Simulation summary

| crystal | symmetry | system | theory | remark | result |
|---|---|---|---|---|---|
| ZrPdIn₂ | P4/mmm | neutral In antisite on the Pd site, 32-atom host supercell | SCAN+rVV10 | - | density of states within about 0.4 eV of the Fermi level 0.376 states/eV per atom |
| Pb₅Cd₂Se₂Te₅ | Cm | Sb substituting for Te (site 2 of 5), 1-in-15 replacement | HSE06 | doubtful: it includes the strain energy of another functional's geometry | substitution energy 1.5 eV |
| ordered In₀.₅Al₀.₅Cl₃ | C2 | two-dimensional (2D) nanosheet, 3-layer stack | rVV10 | - | electron affinity 4.5 eV |
| MgGa₂ | I4/mmm | - | GAM | - | theoretical band gap 0.0 eV |
| MgAl2O4 | Cmcm | Ge substituting for Mg, 1 in 6 | r²SCAN | - | theoretical widest gap near the Fermi level 4.031 eV; theoretical gap between filled and empty levels 4.031 eV |
| TiMo₅IrAg | Pmm2 | Au substituting for Ag, 1-in-4 replacement | r²SCAN+rVV10+SOC | - | substitution energy -1.1 eV |
| SrPd2GeP | I4mm | - | vdW-DF3-opt2 | - | density of states within about 0.4 eV of the Fermi level 0.495 states/eV per atom |
| Mg2PN3 | Cmc21 | Se substituting for N (next to 2 P), 1 in 18 | r²SCAN+D3(BJ)-ATM | - | net spin moment of the cell 1 μB; largest spin moment on one atom 0.096 μB |
| SrCaRu₄Ga₁₀ | C2/m | - | PBEsol | - | density of states within about 0.4 eV of the Fermi level 0.498 states/eV per atom; highest zone-centre vibration of the computed cell 322.5 cm⁻¹ |
| Hf5ZrN5 | C2/m | neutral N vacancy (site 1 of 3), 33-atom cell | vdW-DF2 | - | density of states within about 0.4 eV of the Fermi level 0.391 states/eV per atom |
| Cs₂SrSn₂Se₄ | C2/m | - | PBEsol | - | theoretical smallest direct gap 0.828 eV |
| In₂AlP₂As | Cm | neutral vacancy on the P sublattice (site 3 of 4), 36-atom host supercell | HSE06 | - | theoretical widest gap near the Fermi level 0.845 eV; theoretical gap between filled and empty levels 0.000 eV |
| Sc₃O | R3̄c | La substituting for Sc, 1-in-24 replacement | r²SCAN | - | lattice constant a 5.658 Å; lattice constant c 15.59 Å; mean distance from the doped site to its 2 nearest neighbours 2.519 Å; change in volume per atom 2.087 % |
| LaFI₂ | - | Y substituting for La in a sheet, 1-in-9 replacement | r²SCAN+rVV10 | - | ionization potential 6.8 eV |
| Zr₆BiSb | Pm3̄ | - | rVV10 | - | density of states within about 0.4 eV of the Fermi level 1.336 states/eV per atom |
| molybdenum triboride | R3̄m | P substituting for B, 1-in-24 replacement | PBEsol | - | substitution energy 1.8 eV |